First-principles data

Task: estimate the HSE06-D3(BJ)//r²SCAN+rVV10 result for the etch step (*N)(*O)2Si(NH2) + HF(g) + H2O(g) → (*N)(*O)SiF(NH2) + *OH + H2O(g) (HF breaking the Si-O back bond, with H2O as the proton's relay) on amorphous Si2N2O terminated with 1.7 NH2, 3.4 OH and 3.4 NH groups per nm² (reacting Si: initial d(Si-O) = 1.63, 1.64 Å, d(Si-N) = 1.71, 1.72 Å, 1.63 Å bond broken, 1.18 nm² supercell) (remark: its edge-sharing tetrahedra may be unusually reactive; one patch of a glass that a learned potential made; one site of one small amorphous model; the surface is metastable, as it has a lower form).
Answer: theoretical thin-slab band gap including surface states after the reaction step and removal of any gaseous product 5.14 eV, vacuum-referenced energy of the slab's highest occupied state after reaction and desorption of any volatile product -6.25 eV and vacuum-referenced energy of the slab's lowest unoccupied state after reaction and desorption of any volatile product -1.11 eV

Q: What does HSE06 give for an iron substitutional on tin in rutile SnO2 (P42/mnm) (M_tot = 3 μ_B at q = +1, M_tot = 4 μ_B at q = 0) (remark: a lower electronic state was found; such values missed their lab check)?
A: The reorganization energy in charge state +1, from the optimized geometry of charge state 0 is 0.76 eV, the Huang–Rhys factor for lattice relaxation after the charge-state change 0 → +1, evaluated in charge state +1 is 14, the effective vibrational quantum ħΩ at charge +1 along the generalized coordinate Q between charge states +1 and 0 is 45 meV, the reorganization energy in charge state 0, from the optimized geometry of charge state +1 is 0.91 eV, the Huang–Rhys factor for lattice relaxation after the charge-state change +1 → 0, evaluated in charge state 0 is 16 and the effective vibrational quantum ħΩ at charge 0 along the generalized coordinate Q between charge states +1 and 0 is 50 meV.

Task: estimate the r2SCAN result for NbP (I41md) (NbAs prototype, fully relaxed shear in the (001)[110] slip system).
Answer: ρv² of the slowest elastic wave under 21% shear strain 11.0 GPa

Task: estimate the r²SCAN on r²SCAN+rVV10 geometries result for an F atom (bonded to C; F-C 1.31 Å; one of 2 alike) of intact adsorbed hexafluorobutadiene on clean (100)-oriented MgO surface (adsorbed at a surface density of 0.71 × 10¹⁴ per cm²) (remark: at best metastable, as a reacted form is lower).
Answer: F Bader charge (ground state) -0.65 e, F Bader charge (core-hole state, incl. hole charge) 0.08 e, Bader electrons gained by the adsorbate upon core-hole creation (overestimates the charge transfer) 0.13 and spread of initial-state F 1s binding-energy shifts over like sites (maximum minus minimum) 0.06 eV

Q: What does r²SCAN+rVV10 give for Pca2₁ Hf0.5Zr0.5O2 with 3.12% Sr on cation sites, compensated by vacancies on 1.56% of O sites (epitaxial constraint: polar phase (111), biaxial strain +2%, orientation of lowest energy for this phase, 1 SQS, Zr16Hf15SrO63) (remark: not checked against measurements)?
A: The energy relative to the polar orthorhombic Pca2_1 film is 0.0 meV per formula unit.

Q: What does r2SCAN give for the substitutional Ru-S pair (both on Mo sites) in Mo (Im-3m) (cell with 108 lattice sites, actual separation 2.44 Å, nominal site separation 2.73 Å, 3 mutual host neighbours)?
A: The V_rel(pair) − ΣV_rel(isolated defects) is -0.3 Å3, the largest displacement among the host lattice atoms is 0.07 angstrom, the partial charge on ruthenium from Bader analysis is -0.66 e, the shortest Ru-Mo interatomic distance is 2.76 angstrom, the Ru off-site displacement is 0.09 angstrom and the partial charge on sulfur from Bader analysis is -0.97 e.

Task: estimate the rev-vdW-DF2 result for the reaction SiCl* + H* → HCl* + Si* on Ni-terminated δ-Ni2Si(100) (axes b < a < c) precovered with 15.3 Si per nm² (1.05 nm² cell) (remark: this method missed its lab check on clean surfaces' barriers; the barrier may be too high, as the path starts above the reactants' lowest state).
Answer: activation barrier for the back reaction starting from separately adsorbed products 0.48 eV

Q: What does r2SCAN give for interfacial Pd at coincident Cu(111)/Ti(0001) (replacing the most compressed Cu, coverage one solute atom per 0.66 nm², 4:3 matching of surface cells, rotation 30°, Ti strain -0.6% and -0.6%) (remark: not checked against measurements; an idealized interface, with no sites tried inside the Ti)?
A: The segregation energy from substitutional solution in bulk copper (negative when the solute is bound) is -0.01 eV.